Calculated properties

* hydroxylated (-111) surface of monoclinic ZrO2 with 4.5 bridging OH groups per nm², surface Zr atom (bonded to 6 O, and to C of the adsorbate; 1.6 Å below the adsorbate-free surface's top heavy atom) beside the adsorbed product of the step OH* + aniline → NHPh* + H2O, coverage 0.75 per nm²: HSE06 ΔSCF on r²SCAN+rVV10 geometries (remark: its lab check passed, but had no case like this; its calibration, in a metal, may not carry over; the product may have lower forms; less sure for a transition metal in a compound) Zr 3d5/2 BE (vs. E_vac of the adsorbate-free surface, one-point calibration to experiment) 185.76 eV
* hydroxylated α-cristobalite SiO2(101) (single silanols, 4.9 OH/nm²), Zr atom (in C9H24N3Zr; bonded to 3 N, and to 2 O of the surface) of the adsorbed product of the step O-H* + Zr(NEtMe)4 → O-Zr(NEtMe)3* + HNEtMe, coverage 0.61 per nm²: HSE06 ΔSCF on r²SCAN+rVV10 geometries (remark: its lab check passed, but had no case like this; its calibration, in a metal, may not carry over; the product may have lower forms; less sure for a transition metal in a compound) Zr 3d5/2 BE (vs. E_vac of the adsorbate-free surface, one-point calibration to experiment) 186.05 eV
* dimerized Si(100) (2×1) with a monolayer of H, one on each dimer atom, Zr atom (bonded to 4 Cl and H) of intact adsorbed ZrCl4, coverage 0.85 per nm²: PBEsol ΔSCF on r²SCAN+rVV10 geometries (remark: its lab check passed, but had no case like this; its calibration, in a metal, may not carry over; less sure, as electrons probably drifted into a level that the hole pulls down; less sure for a transition metal in a compound) Zr 3d5/2 BE (vs. E_vac of the adsorbate-free surface, one-point calibration to experiment) 187.02 eV